First-principles data

## CuZn2P2O8 in P-1, neutral Zn vacancy, 26-atom cell
AM05 results
total spin magnetic moment of the cell: 0.000 μ_B
highest spin magnetic moment among all atomic sites: 0.000 μ_B